At the RPBE ΔSCF on r2SCAN+rVV10 geometries level, a surface Ru atom (bonded to 9 Ru, and to C of the adsorbate; level with the adsorbate-free surface's top heavy atom) beside intact adsorbed HCHO on bare Ru(0001) (coverage 0.99 per nm²) shows a Ru 3d5/2 binding energy (referenced to the Fermi level, calibrated to one measured line) of 279.61 eV and a Ru 3d5/2 binding energy shift relative to the substrate peak of -0.38 eV.